DFT results

With HISS, we obtain for a Ge vacancy near the interface of pseudomorphic Si on Si0.75Ge0.25(001) (7.5 Å into the Si0.75Ge0.25 from interface 1, at a site bonded to 2 Ge + 2 Si) (remark: one site in one model; includes a wider rearrangement of the stack; the same calculation in HSE06 missed its lab check) a defect transition level (+2/+1) above EV of Si0.75Ge0.25 of 0.02 eV, a defect transition level (+1/0) above EV of Si0.75Ge0.25 of 0.35 eV and a defect transition level (0/-1) above EV of Si0.75Ge0.25 of 0.65 eV.
With HISS, we obtain for interstitial O at the interface between SiO2 and Si0.75Ge0.25(001) strained to the Si lattice (0.8 Å into the Si0.75Ge0.25 from interface 2, bonded to 2 Si at charge 0, bonded to 2 Si at charge -2) (remark: one site in one model; a metastable level in HSE06; its rebonding leaves an atom further out short of a bond; the same calculation in HSE06 missed its lab check) a defect transition level (-1/-2) above EV of Si0.75Ge0.25 of 0.76 eV.
Calculations on a Si vacancy near the interface of HfO2/SiO2 on Si0.75Ge0.25(001) strained in-plane to Si (4.5 Å into the Si0.75Ge0.25 from interface 4, the lower (001) face of Si0.75Ge0.25 against SiO2, at a site bonded to 1 Ge + 3 Si) with DFT (r2SCAN) (remark: one site in one model; one charge is only metastable; includes a wider rearrangement of the stack; not converged with the cell's size; the same calculation in HSE06 missed its lab check) yield a defect transition level (+1/0) above EV of Si0.75Ge0.25 of -0.18 eV.